Formula & Space group & Functional & Shear modulus μ [GPa] & Young's modulus E [GPa] \\
\hline
Pt$_3$Te$_2$ & #155 & r2SCAN+rVV10 & 39 & 106 \\
NH$_4$FePO$_4$·H$_2$O & #7 & r2SCAN+U+rVV10 & 21 & 56 \\
antiperovskite Ti$_3$InC & #221 & DFT (r2SCAN) & 99 & 245 \\
Mn$_3$B & #63 & DFT (r2SCAN) & 117 & 261 \\
CoNi3Si4 & P21/m & DFT (r2SCAN) & 90 & 233 \\
TmMn$_4$Si$_2$ & #136 & DFT (r2SCAN) & 65 & 153 \\
CaNi5 & P6/mmm & DFT (r2SCAN) & 72 & 184 \\
SrCaAl$_4$O$_8$ & #4 & DFT (r2SCAN) & 49 & 123 \\
LiCaP & Pnma & DFT (r2SCAN) & 40 & 95 \\
Ba$_2$Cu$_2$NbF$_{12}$ & #2 & r2SCAN+U & 20 & 53 \\
quadruple perovskite YMn₃Al₄O₁₂ & - & r2SCAN+U & 149 & 368 \\
Fe4Ti2O9 & P1 & r2SCAN+U & 72 & 191 \\
NaCa$_3$Fe$_3$AlSi$_8$O$_{24}$ & #1 & r2SCAN+U & 65 & 166 \\
Nb$_4$CrSi$_3$ & #140 & DFT (r2SCAN) & 114 & 284 \\
scheelite SrWO$_4$ & #88 & DFT (r2SCAN) & 36 & 92 \\
brownmillerite Sr$_2$ScGaO$_5$ & - & DFT (r2SCAN) & 63 & 162 \\